## copper at the Σ5 (210)[001] symmetric tilt grain boundary in fcc aluminum, one solute atom per 0.89 nm²
PBEsol results
remark: the same calculation in r2SCAN missed its lab check
lowest segregation energy, referenced to a substitutional site in bulk Al (negative values favour segregation): -0.61 eV